Computed values

With r2SCAN+rVV10, we obtain for PdP2S4 (P21/c) (no spin) a crystal density of 3.44 g/cm3 and an E_coh per atom of 3.62 eV atom⁻¹.

With DFT-r2SCAN, we obtain for ordered FeGa1.5Al2.5 (No. 63) a crystal density of 5.11 g/cm3, an E_compound − E_competing phases of 77 meV per atom, an E_coh per atom of 3.67 eV atom⁻¹ and a DOS at the Fermi level of 0.22 per eV per atom.

With r2SCAN+rVV10, we obtain for Cd2Zn5Fe2S10 (P21) a crystal density of 4.12 g/cm3, an E_compound − E_competing phases of 48 meV per atom and an E_coh per atom of 3.50 eV atom⁻¹.

Calculations on GeSb2Se5 (No. 12) with r2SCAN+rVV10 yield a crystal density of 5.26 g/cm3, an E_compound − E_competing phases of 166 meV per atom, an E_coh per atom of 3.02 eV atom⁻¹ and a DOS at the Fermi level of 0.08 per eV per atom.

With DFT-r2SCAN, we obtain for zinc blende Sn0.5Ge0.5 a crystal density of 5.52 g/cm3, an E_compound − E_competing phases of 30 meV per atom, an E_coh per atom of 3.54 eV atom⁻¹ and a DOS at the Fermi level of 0.00 per eV per atom.

Calculations on Sr2MgMn2As2O2 (No. 139) with DFT-r2SCAN yield a crystal density of 5.12 g/cm3, an E_compound − E_competing phases of -6 meV per atom and an E_coh per atom of 4.42 eV atom⁻¹.

With DFT-r2SCAN, we obtain for Cu2Mo2O5 (No. 2) a crystal density of 6.36 g/cm3, an E_compound − E_competing phases of 81 meV per atom, an E_coh per atom of 5.26 eV atom⁻¹ and a DOS at the Fermi level of 0.24 per eV per atom.

With r2SCAN+rVV10, we obtain for ZnTi2GeS6 (Pm) a crystal density of 3.60 g/cm3, an E_compound − E_competing phases of 57 meV per atom, an E_coh per atom of 4.51 eV atom⁻¹ and a DOS at the Fermi level of 0.23 per eV per atom.

With r2SCAN+U, we obtain for stoiberite (Cu5V2O10) a crystal density of 4.88 g/cm3 and an E_compound − E_competing phases of 9 meV per atom. Measurements on Cu5V2O10 (P21/c) find a density of 4.96 g/cm³ (stoiberite, calculated from X-ray cell).

Calculations on Hf2TiO6 (C2/c) with DFT-r2SCAN yield a crystal density of 8.50 g/cm3 and an E_coh per atom of 7.42 eV atom⁻¹.

With DFT-r2SCAN, we obtain for Li5Ca3GeN5 (No. 1) a crystal density of 2.76 g/cm3, an E_compound − E_competing phases of 60 meV per atom and an E_coh per atom of 3.69 eV atom⁻¹.

With DFT-r2SCAN, we obtain for Pd3B (Pnma) a crystal density of 10.78 g/cm3, an E_compound − E_competing phases of -8 meV per atom, an E_coh per atom of 4.89 eV atom⁻¹ and a DOS at the Fermi level of 0.36 per eV per atom. Experiment gives Pd3B (Pnma) a density of 10.925 g/cm³ (X-ray).

Calculations on SrGeO2 (No. 57) with DFT-r2SCAN yield a crystal density of 4.88 g/cm3, an E_compound − E_competing phases of 79 meV per atom and an E_coh per atom of 5.16 eV atom⁻¹.

Calculations on ZrTaN3 (Pnma) with DFT-r2SCAN yield a crystal density of 9.83 g/cm3, an E_coh per atom of 7.05 eV atom⁻¹ and a DOS at the Fermi level of 0.08 per eV per atom.

Calculations on TiRuO4 (I41md) with r2SCAN+U yield a crystal density of 5.55 g/cm3 and an E_compound − E_competing phases of 31 meV per atom.

Calculations on Sr4CoN3 (No. 139) with DFT-r2SCAN yield a crystal density of 3.98 g/cm3, an E_coh per atom of 3.90 eV atom⁻¹ and a DOS at the Fermi level of 0.251 per eV per atom.

Calculations on NaAlTe2 (No. 122) with DFT-r2SCAN yield a crystal density of 3.74 g/cm3, an E_compound − E_competing phases of -6 meV per atom and an E_coh per atom of 3.14 eV atom⁻¹.

Calculations on Mo2C (No. 162) with DFT-r2SCAN yield a crystal density of 9.07 g/cm3, an E_compound − E_competing phases of 19 meV per atom, an E_coh per atom of 6.41 eV atom⁻¹ and a DOS at the Fermi level of 0.64 per eV per atom. Experiment gives Mo2C (phase not stated) a density of 9.18 g/cm³ (pycnometry). Experiment gives Mo2C (β, hexagonal, P63/mmc) a cohesive energy of 7.18 eV per atom (atomization energy from thermochemical data at 298 K).

With DFT-r2SCAN, we obtain for FeRu (No. 187) a crystal density of 10.11 g/cm3, an E_coh per atom of 5.34 eV atom⁻¹ and a DOS at the Fermi level of 0.745 per eV per atom.

Calculations on Bi12NiO20 (No. 5) with r2SCAN+U yield a crystal density of 9.08 g/cm3 and an E_compound − E_competing phases of 45 meV per atom.

With r2SCAN+U, we obtain for BaCuFeO3 (No. 7) a crystal density of 5.22 g/cm3 and an E_compound − E_competing phases of 72 meV per atom.

With DFT-r2SCAN, we obtain for Ta3O4N (P21/m) a crystal density of 10.91 g/cm3, an E_compound − E_competing phases of 84 meV per atom, an E_coh per atom of 7.44 eV atom⁻¹ and a DOS at the Fermi level of 0.04 per eV per atom.

Calculations on ZnPtS2 (No. 115) with r2SCAN+rVV10 yield a crystal density of 7.15 g/cm3, an E_compound − E_competing phases of 33 meV per atom and an E_coh per atom of 4.20 eV atom⁻¹.

With DFT-r2SCAN, we obtain for BaW4O12 (No. 229) a crystal density of 7.68 g/cm3, an E_compound − E_competing phases of 50 meV per atom, an E_coh per atom of 6.45 eV atom⁻¹ and a DOS at the Fermi level of 0.16 per eV per atom.

Calculations on L21 Fe2VGa with DFT-r2SCAN yield a crystal density of 7.93 g/cm3, an E_compound − E_competing phases of 18 meV per atom, an E_coh per atom of 4.37 eV atom⁻¹ and a DOS at the Fermi level of 0.35 per eV per atom.

With r2SCAN+rVV10, we obtain for ScMg3TiSb4 (P3m1) a crystal density of 4.89 g/cm3, an E_compound − E_competing phases of 59 meV per atom, an E_coh per atom of 3.46 eV atom⁻¹ and a DOS at the Fermi level of 0.17 per eV per atom.

With r2SCAN+rVV10, we obtain for Mg3WP4 (No. 31) a crystal density of 3.35 g/cm3, an E_compound − E_competing phases of 309 meV per atom and an E_coh per atom of 3.86 eV atom⁻¹.

Calculations on RuWO4N (C2) with r2SCAN+rVV10 yield a crystal density of 7.86 g/cm3, an E_compound − E_competing phases of 7 meV per atom and an E_coh per atom of 6.07 eV atom⁻¹.

Calculations on Ca3HfO5 (P-1) with DFT-r2SCAN yield a crystal density of 5.24 g/cm3, an E_compound − E_competing phases of 44 meV per atom and an E_coh per atom of 6.40 eV atom⁻¹.

With r2SCAN+rVV10, we obtain for MgSb5 (No. 164) a crystal density of 6.01 g/cm3, an E_compound − E_competing phases of 28 meV per atom, an E_coh per atom of 2.74 eV atom⁻¹ and a DOS at the Fermi level of 0.20 per eV per atom.

Calculations on TiSn2O4 (No. 14) (NM calculation) with r2SCAN+rVV10 yield a crystal density of 5.54 g/cm3 and an E_coh per atom of 5.55 eV atom⁻¹.

Calculations on orthorhombic CuGeO3 (Pmma) with r2SCAN+U yield a crystal density of 5.07 g/cm3. In the lab, it shows a density of 5.11 g/cm³.